Simulation summary

Formula & Space group & System & Functional & r_min(Sc–O), charge state q = +1 [Å] & Sc displacement from the ideal lattice site, charge state +1 [Å] & r_min(Sc–O), charge state q = -1 [Å] & Sc displacement from the ideal lattice site, charge state -1 [Å] \\
\hline
ordered Hf0.5Zr0.5O2 & P-1, No. 2 & Sc_Hf center, alloy with an ordered atomic arrangement & HSE06 hybrid DFT & 2.06 & 0.20 & 2.06 & 0.03 \\